DFT results

V_O near the a-Al2O3/a-In3GaZn2O8 interface, z = 2.8 Å into a-In3GaZn2O8 (z = 0 at interface 2), bonding neighbors: 1 Ga, 1 In, 1 Zn, E_F = 0 at the a-In3GaZn2O8 VBM, O2 molecules as chemical potential reference
functional: HISS
remark: one site in one model; not converged with the cell's size; not checked against measurements
formation energy for a defect charge of +1: 0.97 eV

Ir(CH3)(CO)3 adsorbed on the Al/Ir termination of IrAl(110)
functional: optB88-vdW//rev-vdW-DF2
remark: the same calculation in rev-vdW-DF2 missed its lab check; some starts fell apart, so it may be short-lived
formation energy taking Ir(s), CH4(g), H2O(g) and H2(g) as the reference states: 4.03 eV